Relaxed structures from a DFT study of an ordered alloy with Si on 1 of 8 In sites in InP (F-43m); neutral In7SiP8 cell of symmetry F-43m, in shear on (111) along [11-2]

They can include metastable forms, forms that only their symmetry keeps from distorting, and reference structures, such as a clean host or a free molecule. Many lattices were held, and may come from another functional.

The crystal with its guest (In7SiP8), relaxed in r2SCAN with the lattice free:
{"group": "F-43m", "cell": {"a": 11.703}, "sites": [["In", "4b", 0, 0, 0.5], ["In", "24g", 0.0004, 0.25, 0.25], ["P", "16e", 0.1161, 0.1161, 0.1161], ["P", "16e", 0.1249, 0.1249, 0.6249], ["Si", "4a", 0, 0, 0]]}

The crystal with its guest (In7SiP8), relaxed in r2SCAN with its shear strain held at 1.4% and its other strains free:
{"group": "Cm", "cell": {"a": 14.271, "b": 8.288, "c": 8.327, "beta": 125.53}, "sites": [["In", "2a", 0.0007, 0.5, 0.0005], ["In", "2a", 0.4983, 0.5, 0.4982], ["In", "2a", 0.4999, 0, 0.4998], ["In", "4b", 0.2498, 0.2499, 0.9994], ["In", "4b", 0.2499, 0.2502, 0.4997], ["P", "2a", 0.3756, 0, 0.6258], ["P", "2a", 0.3757, 0, 0.1259], ["P", "2a", 0.3839, 0.5, 0.1162], ["P", "2a", 0.3839, 0.5, 0.6521], ["P", "4b", 0.1166, 0.2321, 0.1168], ["P", "4b", 0.1248, 0.2497, 0.6249], ["Si", "2a", 0.4999, 0.5, 0.9999]]}

The crystal with its guest (In7SiP8), relaxed in r2SCAN with its shear strain held at 3.5% and its other strains free:
{"group": "Cm", "cell": {"a": 14.186, "b": 8.304, "c": 8.404, "beta": 126.01}, "sites": [["In", "2a", 0, 0.5, 0.5001], ["In", "2a", 0.0012, 0.5, 0.0008], ["In", "2a", 0.496, 0.5, 0.4959], ["In", "4b", 0.2495, 0.2492, 0.9981], ["In", "4b", 0.2497, 0.2498, 0.5001], ["P", "2a", 0.3764, 0, 0.6271], ["P", "2a", 0.3767, 0, 0.1269], ["P", "2a", 0.3839, 0.5, 0.1159], ["P", "2a", 0.384, 0.5, 0.6528], ["P", "4b", 0.1174, 0.2317, 0.1177], ["P", "4b", 0.1245, 0.2488, 0.6247], ["Si", "2a", 0.4994, 0.5, 0.9993]]}

The crystal with its guest (In7SiP8), relaxed in r2SCAN with its shear strain held at 7% and its other strains free:
{"group": "Cm", "cell": {"a": 14.074, "b": 8.311, "c": 8.542, "beta": 126.94}, "sites": [["In", "2a", 0.0008, 0.5, 0.5005], ["In", "2a", 0.0012, 0.5, 0.0008], ["In", "2a", 0.4911, 0.5, 0.4909], ["In", "4b", 0.2489, 0.2484, 0.9959], ["In", "4b", 0.2493, 0.249, 0.5011], ["P", "2a", 0.3784, 0, 0.6291], ["P", "2a", 0.3785, 0, 0.1288], ["P", "2a", 0.3844, 0.5, 0.1156], ["P", "2a", 0.3847, 0.5, 0.6546], ["P", "4b", 0.1188, 0.231, 0.1194], ["P", "4b", 0.1244, 0.2469, 0.6245], ["Si", "2a", 0.498, 0.5, 0.998]]}

The crystal with its guest (In7SiP8), relaxed in r2SCAN with its shear strain held at 10.5% and its other strains free:
{"group": "Cm", "cell": {"a": 13.971, "b": 8.316, "c": 8.678, "beta": 127.94}, "sites": [["In", "2a", 0.001, 0.5, 0.0005], ["In", "2a", 0.0019, 0.5, 0.5014], ["In", "2a", 0.4857, 0.5, 0.4855], ["In", "4b", 0.2483, 0.2474, 0.994], ["In", "4b", 0.2489, 0.248, 0.502], ["P", "2a", 0.3806, 0, 0.1309], ["P", "2a", 0.3807, 0, 0.6311], ["P", "2a", 0.3847, 0.5, 0.115], ["P", "2a", 0.3854, 0.5, 0.6564], ["P", "4b", 0.1204, 0.2302, 0.1208], ["P", "4b", 0.1242, 0.2447, 0.6243], ["Si", "2a", 0.4965, 0.5, 0.997]]}

The crystal with its guest (In7SiP8), relaxed in r2SCAN with its shear strain held at 14% and its other strains free:
{"group": "Cm", "cell": {"a": 13.858, "b": 8.336, "c": 8.804, "beta": 128.94}, "sites": [["In", "2a", 0.001, 0.5, 0.0005], ["In", "2a", 0.0027, 0.5, 0.5021], ["In", "2a", 0.4811, 0.5, 0.4808], ["In", "4b", 0.2476, 0.2465, 0.9922], ["In", "4b", 0.2484, 0.247, 0.5026], ["P", "2a", 0.3826, 0, 0.1329], ["P", "2a", 0.3829, 0, 0.6334], ["P", "2a", 0.3847, 0.5, 0.1141], ["P", "2a", 0.3857, 0.5, 0.6577], ["P", "4b", 0.1219, 0.2294, 0.1224], ["P", "4b", 0.1239, 0.243, 0.624], ["Si", "2a", 0.4956, 0.5, 0.9962]]}

The crystal with its guest (In7SiP8), relaxed in r2SCAN with its shear strain held at 17.5% and its other strains free:
{"group": "Cm", "cell": {"a": 13.753, "b": 8.364, "c": 8.926, "beta": 130.02}, "sites": [["In", "2a", 0.001, 0.5, 0.0007], ["In", "2a", 0.003, 0.5, 0.5024], ["In", "2a", 0.4775, 0.5, 0.4772], ["In", "4b", 0.247, 0.2457, 0.9909], ["In", "4b", 0.2478, 0.2462, 0.5028], ["P", "2a", 0.3845, 0, 0.1346], ["P", "2a", 0.3848, 0.5, 0.1132], ["P", "2a", 0.3849, 0, 0.6355], ["P", "2a", 0.3859, 0.5, 0.6585], ["P", "4b", 0.1233, 0.2288, 0.1238], ["P", "4b", 0.1237, 0.2418, 0.6237], ["Si", "2a", 0.4947, 0.5, 0.9953]]}

The crystal with its guest (In7SiP8), relaxed in r2SCAN with its shear strain held at 21% and its other strains free:
{"group": "Cm", "cell": {"a": 13.645, "b": 8.404, "c": 9.043, "beta": 131.11}, "sites": [["In", "2a", 0.0014, 0.5, 0.0011], ["In", "2a", 0.0035, 0.5, 0.5029], ["In", "2a", 0.4742, 0.5, 0.4739], ["In", "4b", 0.2463, 0.2449, 0.9899], ["In", "4b", 0.2471, 0.2454, 0.5027], ["P", "2a", 0.3846, 0.5, 0.1122], ["P", "2a", 0.3858, 0.5, 0.6591], ["P", "2a", 0.3867, 0, 0.1364], ["P", "2a", 0.3871, 0, 0.6377], ["P", "4b", 0.1235, 0.2408, 0.6235], ["P", "4b", 0.1246, 0.2281, 0.125], ["Si", "2a", 0.4939, 0.5, 0.9945]]}

The crystal with its guest (In7SiP8), relaxed in r2SCAN with its shear strain held at 24.5% and its other strains free:
{"group": "Cm", "cell": {"a": 13.54, "b": 8.447, "c": 9.156, "beta": 132.21}, "sites": [["In", "2a", 0.0018, 0.5, 0.0015], ["In", "2a", 0.0038, 0.5, 0.5033], ["In", "2a", 0.4711, 0.5, 0.4709], ["In", "4b", 0.2456, 0.244, 0.989], ["In", "4b", 0.2464, 0.2445, 0.5023], ["P", "2a", 0.3843, 0.5, 0.1109], ["P", "2a", 0.3854, 0.5, 0.6596], ["P", "2a", 0.389, 0, 0.1383], ["P", "2a", 0.3893, 0, 0.6404], ["P", "4b", 0.1232, 0.2399, 0.6233], ["P", "4b", 0.1258, 0.2274, 0.1262], ["Si", "2a", 0.4932, 0.5, 0.9937]]}

The crystal with its guest (In7SiP8), relaxed in r2SCAN with its shear strain held at 28% and its other strains free:
{"group": "Cm", "cell": {"a": 13.447, "b": 8.492, "c": 9.269, "beta": 133.37}, "sites": [["In", "2a", 0.0024, 0.5, 0.0023], ["In", "2a", 0.0039, 0.5, 0.5035], ["In", "2a", 0.4679, 0.5, 0.4676], ["In", "4b", 0.2448, 0.2433, 0.9881], ["In", "4b", 0.2455, 0.2436, 0.5019], ["P", "2a", 0.384, 0.5, 0.1092], ["P", "2a", 0.3849, 0.5, 0.6601], ["P", "2a", 0.3914, 0, 0.1401], ["P", "2a", 0.3918, 0, 0.6433], ["P", "4b", 0.1228, 0.2392, 0.6228], ["P", "4b", 0.1272, 0.2268, 0.1275], ["Si", "2a", 0.4929, 0.5, 0.9932]]}

The crystal with its guest (In7SiP8), relaxed in r2SCAN with its shear strain held at 31.5% and its other strains free:
{"group": "Cm", "cell": {"a": 13.362, "b": 8.535, "c": 9.382, "beta": 134.53}, "sites": [["In", "2a", 0.0031, 0.5, 0.5029], ["In", "2a", 0.0032, 0.5, 0.0033], ["In", "2a", 0.4645, 0.5, 0.4643], ["In", "4b", 0.244, 0.2427, 0.9868], ["In", "4b", 0.2444, 0.2427, 0.5015], ["P", "2a", 0.3841, 0.5, 0.1076], ["P", "2a", 0.3846, 0.5, 0.6613], ["P", "2a", 0.3939, 0, 0.1418], ["P", "2a", 0.3943, 0, 0.6464], ["P", "4b", 0.1219, 0.2386, 0.6218], ["P", "4b", 0.1292, 0.2263, 0.1294], ["Si", "2a", 0.4932, 0.5, 0.9933]]}

The crystal with its guest (In7SiP8), relaxed in r2SCAN with its shear strain held at 35% and its other strains free:
{"group": "Cm", "cell": {"a": 13.269, "b": 8.566, "c": 9.282, "beta": 134.29}, "sites": [["In", "2a", 0.0002, 0, 0.5029], ["In", "2a", 0.0003, 0.5, 0.539], ["In", "2a", 0.5, 0, 0.9949], ["In", "4b", 0.2415, 0.2571, 0.4982], ["In", "4b", 0.2587, 0.2427, 0.016], ["P", "2a", 0.2211, 0, 0.3348], ["P", "2a", 0.2461, 0.5, 0.3501], ["P", "2a", 0.2538, 0, 0.8582], ["P", "2a", 0.2788, 0.5, 0.8933], ["P", "4b", 0, 0.2606, 0.3805], ["P", "4b", 0.4998, 0.2739, 0.8666], ["Si", "2a", 0.4998, 0.5, 0.0045]]}

The crystal with its guest (In7SiP8), relaxed in r2SCAN with its shear strain held at 39.38% and its other strains free:
{"group": "Cm", "cell": {"a": 13.134, "b": 8.601, "c": 8.978, "beta": 132.76}, "sites": [["In", "2a", 0.0007, 0, 0.5141], ["In", "2a", 0.0029, 0.5, 0.5493], ["In", "2a", 0.4999, 0, 0.9868], ["In", "4b", 0.2382, 0.2572, 0.4952], ["In", "4b", 0.262, 0.2414, 0.0224], ["P", "2a", 0.2172, 0, 0.327], ["P", "2a", 0.2421, 0.5, 0.3414], ["P", "2a", 0.2575, 0, 0.8586], ["P", "2a", 0.2823, 0.5, 0.8978], ["P", "4b", 0.0003, 0.2601, 0.3867], ["P", "4b", 0.4989, 0.276, 0.8578], ["Si", "2a", 0.4988, 0.5, 0.0008]]}

The crystal with its guest (In7SiP8), relaxed in r2SCAN with its shear strain held at 38.5% and its other strains free:
{"group": "Cm", "cell": {"a": 13.161, "b": 8.595, "c": 9.039, "beta": 133.07}, "sites": [["In", "2a", 0.0008, 0, 0.5117], ["In", "2a", 0.0019, 0.5, 0.5464], ["In", "2a", 0.4997, 0, 0.9889], ["In", "4b", 0.239, 0.2573, 0.496], ["In", "4b", 0.2612, 0.242, 0.0208], ["P", "2a", 0.2181, 0, 0.3291], ["P", "2a", 0.243, 0.5, 0.3431], ["P", "2a", 0.2566, 0, 0.8589], ["P", "2a", 0.2815, 0.5, 0.8962], ["P", "4b", 0.0003, 0.2601, 0.3852], ["P", "4b", 0.4992, 0.2753, 0.86], ["Si", "2a", 0.4992, 0.5, 0.0017]]}

The crystal with its guest (In7SiP8), relaxed in r2SCAN with its shear strain held at 37.1% and its other strains free:
{"group": "Cm", "cell": {"a": 13.203, "b": 8.585, "c": 9.135, "beta": 133.56}, "sites": [["In", "2a", 0.0008, 0.5, 0.5425], ["In", "2a", 0.0008, 0, 0.5082], ["In", "2a", 0.4996, 0, 0.9915], ["In", "4b", 0.2401, 0.2574, 0.497], ["In", "4b", 0.2602, 0.2427, 0.0189], ["P", "2a", 0.2192, 0, 0.3317], ["P", "2a", 0.2444, 0.5, 0.3459], ["P", "2a", 0.2554, 0, 0.8591], ["P", "2a", 0.2803, 0.5, 0.8945], ["P", "4b", 0.0003, 0.2603, 0.3832], ["P", "4b", 0.4995, 0.2745, 0.8629], ["Si", "2a", 0.4995, 0.5, 0.0027]]}

The crystal with its guest (In7SiP8), relaxed in PBEsol with the lattice free:
{"group": "F-43m", "cell": {"a": 11.651}, "sites": [["In", "4b", 0, 0, 0.5], ["In", "24g", 0.0004, 0.25, 0.75], ["P", "16e", 0.1164, 0.1164, 0.8836], ["P", "16e", 0.1249, 0.1249, 0.3751], ["Si", "4a", 0, 0, 0]]}

The crystal with its guest (In7SiP8), relaxed in PBEsol with its shear strain held at 1.4% and its other strains free:
{"group": "Cm", "cell": {"a": 14.206, "b": 8.251, "c": 8.289, "beta": 125.53}, "sites": [["In", "2a", 0.0007, 0.5, 0.0005], ["In", "2a", 0.4984, 0.5, 0.4983], ["In", "2a", 0.4999, 0, 0.4998], ["In", "4b", 0.2498, 0.25, 0.9994], ["In", "4b", 0.2499, 0.2502, 0.4997], ["P", "2a", 0.3756, 0, 0.6258], ["P", "2a", 0.3757, 0, 0.1258], ["P", "2a", 0.3837, 0.5, 0.1164], ["P", "2a", 0.3837, 0.5, 0.6515], ["P", "4b", 0.1168, 0.2325, 0.117], ["P", "4b", 0.1248, 0.2497, 0.6249], ["Si", "2a", 0.4999, 0.5, 0.9998]]}

The crystal with its guest (In7SiP8), relaxed in PBEsol with its shear strain held at 3.5% and its other strains free:
{"group": "Cm", "cell": {"a": 14.121, "b": 8.269, "c": 8.365, "beta": 126.01}, "sites": [["In", "2a", 0.0011, 0.5, 0.0007], ["In", "2a", 0.4965, 0.5, 0.4964], ["In", "2a", 0.4999, 0, 0.4999], ["In", "4b", 0.2495, 0.2494, 0.9983], ["In", "4b", 0.2497, 0.2499, 0.5], ["P", "2a", 0.3763, 0, 0.6269], ["P", "2a", 0.3766, 0, 0.1268], ["P", "2a", 0.3838, 0.5, 0.1164], ["P", "2a", 0.3839, 0.5, 0.6521], ["P", "4b", 0.1175, 0.2322, 0.1179], ["P", "4b", 0.1246, 0.249, 0.6248], ["Si", "2a", 0.4994, 0.5, 0.9992]]}

The crystal with its guest (In7SiP8), relaxed in PBEsol with its shear strain held at 7% and its other strains free:
{"group": "Cm", "cell": {"a": 14.003, "b": 8.282, "c": 8.5, "beta": 126.93}, "sites": [["In", "2a", 0.0006, 0.5, 0.5005], ["In", "2a", 0.0018, 0.5, 0.0013], ["In", "2a", 0.4914, 0.5, 0.4912], ["In", "4b", 0.2489, 0.2481, 0.996], ["In", "4b", 0.2492, 0.2488, 0.5008], ["P", "2a", 0.3784, 0, 0.6294], ["P", "2a", 0.3787, 0, 0.1289], ["P", "2a", 0.3838, 0.5, 0.1155], ["P", "2a", 0.3842, 0.5, 0.6536], ["P", "4b", 0.1191, 0.2314, 0.1195], ["P", "4b", 0.1242, 0.2469, 0.6244], ["Si", "2a", 0.4981, 0.5, 0.9981]]}

The crystal with its guest (In7SiP8), relaxed in PBEsol with its shear strain held at 10.5% and its other strains free:
{"group": "Cm", "cell": {"a": 13.901, "b": 8.285, "c": 8.635, "beta": 127.93}, "sites": [["In", "2a", 0.0014, 0.5, 0.0009], ["In", "2a", 0.0018, 0.5, 0.5013], ["In", "2a", 0.486, 0.5, 0.4857], ["In", "4b", 0.2482, 0.2472, 0.994], ["In", "4b", 0.2487, 0.2478, 0.5016], ["P", "2a", 0.3808, 0, 0.1312], ["P", "2a", 0.3809, 0, 0.6314], ["P", "2a", 0.3841, 0.5, 0.1151], ["P", "2a", 0.3849, 0.5, 0.6553], ["P", "4b", 0.1207, 0.2307, 0.1212], ["P", "4b", 0.1241, 0.2446, 0.6243], ["Si", "2a", 0.4967, 0.5, 0.997]]}

The crystal with its guest (In7SiP8), relaxed in PBEsol with its shear strain held at 14% and its other strains free:
{"group": "Cm", "cell": {"a": 13.789, "b": 8.305, "c": 8.76, "beta": 128.95}, "sites": [["In", "2a", 0.0009, 0.5, 0.0005], ["In", "2a", 0.0029, 0.5, 0.5023], ["In", "2a", 0.4817, 0.5, 0.4813], ["In", "4b", 0.2474, 0.2465, 0.9926], ["In", "4b", 0.2482, 0.2469, 0.5019], ["P", "2a", 0.3827, 0, 0.1333], ["P", "2a", 0.3831, 0, 0.6333], ["P", "2a", 0.3843, 0.5, 0.1144], ["P", "2a", 0.3853, 0.5, 0.6565], ["P", "4b", 0.122, 0.2301, 0.1225], ["P", "4b", 0.1241, 0.2428, 0.6242], ["Si", "2a", 0.4956, 0.5, 0.9961]]}

The crystal with its guest (In7SiP8), relaxed in PBEsol with its shear strain held at 17.5% and its other strains free:
{"group": "Cm", "cell": {"a": 13.681, "b": 8.333, "c": 8.881, "beta": 130.02}, "sites": [["In", "2a", 0.0014, 0.5, 0.001], ["In", "2a", 0.0034, 0.5, 0.5026], ["In", "2a", 0.4778, 0.5, 0.4774], ["In", "4b", 0.2466, 0.2455, 0.9912], ["In", "4b", 0.2476, 0.2459, 0.5021], ["P", "2a", 0.3842, 0.5, 0.1135], ["P", "2a", 0.3849, 0, 0.1351], ["P", "2a", 0.3854, 0.5, 0.6571], ["P", "2a", 0.3854, 0, 0.6358], ["P", "4b", 0.1234, 0.2292, 0.124], ["P", "4b", 0.1239, 0.2415, 0.624], ["Si", "2a", 0.4945, 0.5, 0.995]]}

The crystal with its guest (In7SiP8), relaxed in PBEsol with its shear strain held at 21% and its other strains free:
{"group": "Cm", "cell": {"a": 13.573, "b": 8.369, "c": 8.996, "beta": 131.12}, "sites": [["In", "2a", 0.002, 0.5, 0.0017], ["In", "2a", 0.0035, 0.5, 0.5029], ["In", "2a", 0.4741, 0.5, 0.4738], ["In", "4b", 0.2459, 0.2446, 0.9899], ["In", "4b", 0.2469, 0.2451, 0.5021], ["P", "2a", 0.384, 0.5, 0.1124], ["P", "2a", 0.3854, 0.5, 0.658], ["P", "2a", 0.3871, 0, 0.1369], ["P", "2a", 0.3877, 0, 0.6383], ["P", "4b", 0.1235, 0.2404, 0.6235], ["P", "4b", 0.1249, 0.2286, 0.1255], ["Si", "2a", 0.4938, 0.5, 0.9943]]}

The crystal with its guest (In7SiP8), relaxed in PBEsol with its shear strain held at 24.5% and its other strains free:
{"group": "Cm", "cell": {"a": 13.469, "b": 8.409, "c": 9.108, "beta": 132.23}, "sites": [["In", "2a", 0.0027, 0.5, 0.0026], ["In", "2a", 0.0036, 0.5, 0.5031], ["In", "2a", 0.4703, 0.5, 0.4699], ["In", "4b", 0.2451, 0.2437, 0.9886], ["In", "4b", 0.2461, 0.2441, 0.5019], ["P", "2a", 0.3838, 0.5, 0.1108], ["P", "2a", 0.3852, 0.5, 0.6587], ["P", "2a", 0.3895, 0, 0.1389], ["P", "2a", 0.3901, 0, 0.6412], ["P", "4b", 0.1229, 0.2394, 0.6229], ["P", "4b", 0.1266, 0.2279, 0.1271], ["Si", "2a", 0.4934, 0.5, 0.9938]]}

The crystal with its guest (In7SiP8), relaxed in PBEsol with its shear strain held at 28% and its other strains free:
{"group": "Cm", "cell": {"a": 13.372, "b": 8.451, "c": 9.218, "beta": 133.39}, "sites": [["In", "2a", 0.0032, 0.5, 0.5029], ["In", "2a", 0.0036, 0.5, 0.0036], ["In", "2a", 0.4664, 0.5, 0.4659], ["In", "4b", 0.2443, 0.2428, 0.9874], ["In", "4b", 0.2451, 0.2432, 0.5017], ["P", "2a", 0.3836, 0.5, 0.1091], ["P", "2a", 0.3848, 0.5, 0.6597], ["P", "2a", 0.3922, 0, 0.1409], ["P", "2a", 0.3927, 0, 0.6443], ["P", "4b", 0.1221, 0.2386, 0.6221], ["P", "4b", 0.1285, 0.2273, 0.1289], ["Si", "2a", 0.4934, 0.5, 0.9937]]}

The crystal with its guest (In7SiP8), relaxed in PBEsol with its shear strain held at 35% and its other strains free:
{"group": "Cm", "cell": {"a": 13.177, "b": 8.522, "c": 9.214, "beta": 134.26}, "sites": [["In", "2a", 0.0001, 0, 0.5095], ["In", "2a", 0.001, 0.5, 0.5453], ["In", "2a", 0.4997, 0, 0.9876], ["In", "4b", 0.239, 0.2571, 0.496], ["In", "4b", 0.2611, 0.2423, 0.0194], ["P", "2a", 0.2206, 0, 0.3329], ["P", "2a", 0.2436, 0.5, 0.3462], ["P", "2a", 0.256, 0, 0.8594], ["P", "2a", 0.2796, 0.5, 0.8939], ["P", "4b", 0.0002, 0.2605, 0.3856], ["P", "4b", 0.4996, 0.2744, 0.8609], ["Si", "2a", 0.4996, 0.5, 0.0016]]}

The crystal with its guest (In7SiP8), relaxed in PBEsol with its shear strain held at 31.5% and its other strains free:
{"group": "Cm", "cell": {"a": 13.284, "b": 8.489, "c": 9.328, "beta": 134.56}, "sites": [["In", "2a", 0.0062, 0.5, 0.0059], ["In", "2a", 0.4621, 0.5, 0.4617], ["In", "2a", 0.4987, 0, 0.499], ["In", "4b", 0.2436, 0.2431, 0.5019], ["In", "4b", 0.2436, 0.2425, 0.9853], ["P", "2a", 0.3848, 0.5, 0.108], ["P", "2a", 0.3855, 0.5, 0.6623], ["P", "2a", 0.3942, 0, 0.6474], ["P", "2a", 0.395, 0, 0.1418], ["P", "4b", 0.1195, 0.2388, 0.6196], ["P", "4b", 0.1324, 0.2268, 0.1325], ["Si", "2a", 0.4952, 0.5, 0.9953]]}

The crystal with its guest (In7SiP8), relaxed in RPBE with the lattice free:
{"group": "F-43m", "cell": {"a": 11.927}, "sites": [["In", "4b", 0, 0, 0.5], ["In", "24g", 0.0002, 0.25, 0.75], ["P", "16e", 0.1159, 0.1159, 0.1159], ["P", "16e", 0.1248, 0.1248, 0.6248], ["Si", "4a", 0, 0, 0]]}

The crystal with its guest (In7SiP8), relaxed in RPBE with its shear strain held at 1.4% and its other strains free:
{"group": "Cm", "cell": {"a": 14.543, "b": 8.445, "c": 8.486, "beta": 125.52}, "sites": [["In", "2a", 0.4993, 0.5, 0.4992], ["In", "2a", 0.4999, 0, 0.4998], ["In", "2a", 0.4999, 0, 0.9997], ["In", "4b", 0.2498, 0.2496, 0.9991], ["In", "4b", 0.2499, 0.2498, 0.5001], ["P", "2a", 0.3755, 0, 0.6255], ["P", "2a", 0.3756, 0, 0.1261], ["P", "2a", 0.3841, 0.5, 0.6525], ["P", "2a", 0.3841, 0.5, 0.1161], ["P", "4b", 0.1163, 0.2317, 0.1165], ["P", "4b", 0.1248, 0.25, 0.6249], ["Si", "2a", 0.4999, 0.5, 0.9998]]}

The crystal with its guest (In7SiP8), relaxed in RPBE with its shear strain held at 3.5% and its other strains free:
{"group": "Cm", "cell": {"a": 14.453, "b": 8.462, "c": 8.565, "beta": 125.96}, "sites": [["In", "2a", 0.0003, 0.5, 0.9998], ["In", "2a", 0.4975, 0.5, 0.4974], ["In", "2a", 0.4998, 0, 0.4997], ["In", "4b", 0.2495, 0.2491, 0.9978], ["In", "4b", 0.2497, 0.2496, 0.5004], ["P", "2a", 0.3762, 0, 0.6266], ["P", "2a", 0.3764, 0, 0.1268], ["P", "2a", 0.3842, 0.5, 0.116], ["P", "2a", 0.3843, 0.5, 0.6533], ["P", "4b", 0.117, 0.2314, 0.1174], ["P", "4b", 0.1246, 0.2494, 0.6248], ["Si", "2a", 0.4996, 0.5, 0.9994]]}

The crystal with its guest (In7SiP8), relaxed in RPBE with its shear strain held at 7% and its other strains free:
{"group": "Cm", "cell": {"a": 14.319, "b": 8.487, "c": 8.698, "beta": 126.82}, "sites": [["In", "2a", 0, 0.5, 0.4998], ["In", "2a", 0.0007, 0.5, 0], ["In", "2a", 0.494, 0.5, 0.494], ["In", "4b", 0.249, 0.2484, 0.996], ["In", "4b", 0.2495, 0.2491, 0.5011], ["P", "2a", 0.3775, 0, 0.6283], ["P", "2a", 0.3778, 0, 0.1281], ["P", "2a", 0.3844, 0.5, 0.1156], ["P", "2a", 0.3847, 0.5, 0.6547], ["P", "4b", 0.1181, 0.2308, 0.1187], ["P", "4b", 0.1243, 0.2482, 0.6246], ["Si", "2a", 0.4988, 0.5, 0.9987]]}

The crystal with its guest (In7SiP8), relaxed in RPBE with its shear strain held at 10.5% and its other strains free:
{"group": "Cm", "cell": {"a": 14.207, "b": 8.497, "c": 8.835, "beta": 127.78}, "sites": [["In", "2a", 0.0006, 0.5, 0.5001], ["In", "2a", 0.0008, 0.5, 0.0001], ["In", "2a", 0.4895, 0.5, 0.4893], ["In", "4b", 0.2485, 0.2476, 0.9942], ["In", "4b", 0.2491, 0.2484, 0.5019], ["P", "2a", 0.3795, 0, 0.6303], ["P", "2a", 0.3796, 0, 0.1298], ["P", "2a", 0.3848, 0.5, 0.1151], ["P", "2a", 0.3854, 0.5, 0.6564], ["P", "4b", 0.1195, 0.2299, 0.1201], ["P", "4b", 0.1241, 0.2466, 0.6244], ["Si", "2a", 0.4975, 0.5, 0.9976]]}

The crystal with its guest (In7SiP8), relaxed in RPBE with its shear strain held at 14% and its other strains free:
{"group": "Cm", "cell": {"a": 14.103, "b": 8.513, "c": 8.967, "beta": 128.84}, "sites": [["In", "2a", 0.0009, 0.5, 0.0002], ["In", "2a", 0.0014, 0.5, 0.5008], ["In", "2a", 0.4847, 0.5, 0.4845], ["In", "4b", 0.2479, 0.2469, 0.9925], ["In", "4b", 0.2487, 0.2476, 0.5027], ["P", "2a", 0.3815, 0, 0.1315], ["P", "2a", 0.3815, 0, 0.6324], ["P", "2a", 0.3851, 0.5, 0.1143], ["P", "2a", 0.386, 0.5, 0.6581], ["P", "4b", 0.1209, 0.2291, 0.1214], ["P", "4b", 0.1238, 0.2449, 0.624], ["Si", "2a", 0.4964, 0.5, 0.9969]]}

The crystal with its guest (In7SiP8), relaxed in RPBE with its shear strain held at 17.5% and its other strains free:
{"group": "Cm", "cell": {"a": 13.996, "b": 8.542, "c": 9.092, "beta": 129.92}, "sites": [["In", "2a", 0.0011, 0.5, 0.0005], ["In", "2a", 0.002, 0.5, 0.5014], ["In", "2a", 0.4806, 0.5, 0.4803], ["In", "4b", 0.2474, 0.2462, 0.9912], ["In", "4b", 0.2483, 0.2468, 0.5033], ["P", "2a", 0.3833, 0, 0.133], ["P", "2a", 0.3836, 0, 0.6345], ["P", "2a", 0.3851, 0.5, 0.1133], ["P", "2a", 0.3863, 0.5, 0.6594], ["P", "4b", 0.1222, 0.2284, 0.1227], ["P", "4b", 0.1233, 0.2435, 0.6235], ["Si", "2a", 0.4956, 0.5, 0.9962]]}

The crystal with its guest (In7SiP8), relaxed in RPBE with its shear strain held at 21% and its other strains free:
{"group": "Cm", "cell": {"a": 13.896, "b": 8.569, "c": 9.215, "beta": 131.03}, "sites": [["In", "2a", 0.0013, 0.5, 0.0009], ["In", "2a", 0.0023, 0.5, 0.5017], ["In", "2a", 0.4768, 0.5, 0.4765], ["In", "4b", 0.2467, 0.2456, 0.99], ["In", "4b", 0.2477, 0.2461, 0.5035], ["P", "2a", 0.3852, 0, 0.1345], ["P", "2a", 0.3853, 0.5, 0.1122], ["P", "2a", 0.3856, 0, 0.6368], ["P", "2a", 0.3865, 0.5, 0.6605], ["P", "4b", 0.123, 0.2424, 0.6231], ["P", "4b", 0.1237, 0.2277, 0.1241], ["Si", "2a", 0.4949, 0.5, 0.9953]]}

The crystal with its guest (In7SiP8), relaxed in RPBE with its shear strain held at 24.5% and its other strains free:
{"group": "Cm", "cell": {"a": 13.799, "b": 8.602, "c": 9.335, "beta": 132.17}, "sites": [["In", "2a", 0.0016, 0.5, 0.0013], ["In", "2a", 0.0022, 0.5, 0.5016], ["In", "2a", 0.4731, 0.5, 0.4728], ["In", "4b", 0.2461, 0.245, 0.9888], ["In", "4b", 0.2469, 0.2454, 0.5036], ["P", "2a", 0.3855, 0.5, 0.1111], ["P", "2a", 0.3867, 0.5, 0.6618], ["P", "2a", 0.3873, 0, 0.1361], ["P", "2a", 0.3878, 0, 0.6393], ["P", "4b", 0.1225, 0.2415, 0.6226], ["P", "4b", 0.1253, 0.2271, 0.1257], ["Si", "2a", 0.4942, 0.5, 0.9946]]}

The crystal with its guest (In7SiP8), relaxed in RPBE with its shear strain held at 28% and its other strains free:
{"group": "Cm", "cell": {"a": 13.712, "b": 8.64, "c": 9.453, "beta": 133.34}, "sites": [["In", "2a", 0.0017, 0.5, 0.5013], ["In", "2a", 0.0024, 0.5, 0.0024], ["In", "2a", 0.4694, 0.5, 0.469], ["In", "4b", 0.2453, 0.2442, 0.9875], ["In", "4b", 0.2461, 0.2445, 0.5035], ["P", "2a", 0.3855, 0.5, 0.1093], ["P", "2a", 0.3867, 0.5, 0.6632], ["P", "2a", 0.3896, 0, 0.1377], ["P", "2a", 0.3902, 0, 0.6423], ["P", "4b", 0.1217, 0.2407, 0.6217], ["P", "4b", 0.1272, 0.2265, 0.1275], ["Si", "2a", 0.4941, 0.5, 0.9944]]}

The crystal with its guest (In7SiP8), relaxed in RPBE with its shear strain held at 31.5% and its other strains free:
{"group": "Cm", "cell": {"a": 13.635, "b": 8.673, "c": 9.572, "beta": 134.52}, "sites": [["In", "2a", 0.0003, 0.5, 0.5001], ["In", "2a", 0.0034, 0.5, 0.0036], ["In", "2a", 0.4655, 0.5, 0.4652], ["In", "4b", 0.2444, 0.2436, 0.986], ["In", "4b", 0.245, 0.2437, 0.5033], ["P", "2a", 0.3858, 0.5, 0.1073], ["P", "2a", 0.3866, 0.5, 0.6651], ["P", "2a", 0.3922, 0, 0.1394], ["P", "2a", 0.3927, 0, 0.6456], ["P", "4b", 0.1206, 0.2401, 0.6204], ["P", "4b", 0.1295, 0.226, 0.1297], ["Si", "2a", 0.4946, 0.5, 0.9948]]}
